Cu₄HfTe₄ (space group No. 121) by r2SCAN, of the electrons alone, at long wavelengths → birefringence 0.029, refractive index 3.102
CuNbN2 (space group R-3m) by r2SCANh, of the electrons alone, at long wavelengths → birefringence 0.533, refractive index 3.633
Cu₂CdSiSe₂S₂ (space group No. 5) by r2SCAN, of the electrons alone, at long wavelengths → birefringence 0.056, refractive index 2.747
Na₂MgSnS₄ (space group No. 10) by r2SCAN, of the electrons alone, at long wavelengths → birefringence 0.290, refractive index 2.278
CrVMoO7 (space group P-1) by HSE06, on the structure from r2SCAN+U, of the electrons alone, at long wavelengths → birefringence 0.132, refractive index 2.004
monoclinic AlNbO₄ by r2SCAN, of the electrons alone, at long wavelengths → birefringence 0.120, refractive index 1.974
HfSi₂O₆ (space group No. 15) by HSE06, of the electrons alone, at long wavelengths → birefringence 0.044, refractive index 1.680
monoclinic KHoW₂O₈ by HSE06, of the electrons alone, at long wavelengths → birefringence 0.070, refractive index 1.953
Mg4Te3Se (space group P-4m2) by r2SCAN, of the electrons alone, at long wavelengths → birefringence 0.007, refractive index 2.198
Cs2Te3 (space group Cmc21) by HSEsol, of the electrons alone, at long wavelengths → birefringence 0.965, refractive index 2.564
Cu2Al2SeS3 (space group C2) by r2SCANh, of the electrons alone, at long wavelengths → birefringence 0.027, refractive index 2.405
Ba₃Mo₂O₇ (space group No. 139) by HSE06, on the structure from r2SCAN+U, of the electrons alone, at long wavelengths → birefringence 0.098, refractive index 2.428
Mg₂Ge₃O₈ (space group No. 12) by r2SCANh, of the electrons alone, at long wavelengths → birefringence 0.136, refractive index 1.784
SrV₃O₇ (space group No. 59) by HSE06, on the structure from r2SCAN+U, of the electrons alone, at long wavelengths → birefringence 0.035, refractive index 1.870
Mg₂Cd₃Se₅ (space group No. 36) by r2SCAN, of the electrons alone, at long wavelengths → birefringence 0.022, refractive index 2.306
M'-type YTaO₄ by HSE06, of the electrons alone, at long wavelengths → birefringence 0.083, refractive index 2.017